DFT results

Ga5Al3N7Sb (P3m1) by HISS+SOC -> calculated band gap Eg 0.00 eV